First-principles data

Compound, Space group, System, Functional, Remark, Result
diniobium nitride, "P-31m, trigonal", "iridium on the niobium site, chemical potentials bounded by the elemental phases or spontaneous vacancy formation, competing compounds not considered", PBEsol on r²SCAN geometries, not checked against measurements, "Ir impurity formation energy in the Nb-rich limit, referenced to bulk Ir 2.73 eV; Ir impurity formation energy in the N-rich limit, referenced to bulk Ir 1.12 eV"
dinickel silicide, "Pnma, orthorhombic", "lithium on the nickel site, lowest of the nonequivalent sites, elemental-reference or zero-vacancy-energy bounds for the rich limits, equilibrium with other compounds disregarded", optB86b-vdW on r²SCAN geometries, not checked against measurements, "Li impurity formation energy in the Ni-rich limit, referenced to bulk Li 0.36 eV; Li impurity formation energy in the Si-rich limit, referenced to bulk Li -0.44 eV"
TaN, P-62m, "Be on Ta's site, the lowest of the inequivalent sites, rich limits set by the pure elements or spontaneous vacancies, ignoring other compounds", PBEsol on r²SCAN geometries, not checked against measurements; may not be converged with the cell's size, "Be impurity formation energy in the Ta-rich limit, referenced to bulk Be 2.17 eV; Be impurity formation energy in the N-rich limit, referenced to bulk Be -0.52 eV"
Ru2Al3, I4/mmm, Li on Ru's site, RPBE on r²SCAN geometries, not checked against measurements, solution energy of Li relative to bulk Li and bulk Ru 1.41 eV
OsAl intermetallic, "Pm-3m, cubic", "gold on the aluminum site, chemical potentials bounded by the elemental phases or spontaneous vacancy formation, competing compounds not considered", optB86b-vdW on r²SCAN geometries, not checked against measurements, "Au impurity formation energy in the Os-rich limit, referenced to bulk Au 2.10 eV; Au impurity formation energy in the Al-rich limit, referenced to bulk Au 2.83 eV"
Co interstitial in a-HfAl2O5, -, "net charge 0, mean of per-cell minimum-energy sites", r²SCAN+rVV10 on r²SCAN geometries, not checked against measurements; a learned potential made the glass; the glass settled further in some cells, solution energy relative to bulk Co 2.22 eV; solution energy relative to a free Co atom -2.67 eV
cobalt monosilicide, "P2_13, cubic", "Br bound to the Si vacancy, Br coordinated by 7 Co and 6 Si, vacancy formation energy included, Br from HBr releasing H2, removed Si referenced to elemental Si", r2SCAN, not checked against measurements, solution energy without ZPE correction 6.19 eV; solution energy E_sol including zero-point energy 6.20 eV
an extra Cr atom in amorphous Si3N4, -, "charge +3, Fermi level at mid-gap, mean over cells' lowest sites", HSE06 on r²SCAN geometries, not checked against measurements; a learned potential made the glass; the guest binds to a flaw of the glass in some cells; the glass settled further in some cells, solution energy relative to a free Cr atom -1.15 eV
non-crystalline GeSe2, -, "one NH3 molecule, most stable location in one simulation box, center-to-nearest-atom distance in undisturbed glass: 2.62 Å, shortest contact: N···Ge 2.25 Å", rev-vdW-DF2 on r²SCAN+rVV10 geometries, not checked against measurements; a learned potential made the glass, "binding energy of the dissolved species in the host (free gas as zero, negative if bound) -0.46 eV"
extra W atom in PSG with P:Si = 1:8, -, "charge state q = +3, electron chemical potential at midgap, average over the cells' most stable sites", HSE06 on r²SCAN geometries, not checked against measurements; the glass is a bond-switching model, solution energy relative to a free W atom -0.31 eV
titanium aluminum nitride (Ti2AlN), "P6_3/mmc, hexagonal", interstitial indium, PBEsol on r²SCAN geometries, not checked against measurements; it pushes an atom of Al off its site, solution energy of In relative to bulk In 2.58 eV
extra manganese atom in porous organosilicate glass (SiCOH) with a 2:3 methyl-to-Si ratio, -, "charge state q = +1, electron chemical potential at midgap, average over the cells' most stable sites", PBEsol on r²SCAN geometries, not checked against measurements; the glass is a bond-switching model, solution energy relative to bulk Mn 3.62 eV; solution energy relative to a free Mn atom -0.94 eV